(2×1)-reconstructed Si(100) surface with each dimer atom capped by one H, Cl atom (bonded to Si of the surface) of reacted ClF3 (split into Cl (on Si) and 3 × F (on Si)), 0.85 nm⁻² coverage by r2SCAN on r2SCAN+rVV10 geometries (remark: other products may be lower) → ground-state partial charge on Cl from Bader analysis -0.74 e, final-state Bader charge of Cl, including the core-hole charge 0.00 e, gain in QTAIM electron population of the adsorbate due to the core hole (exaggerates the charge transfer) 0.27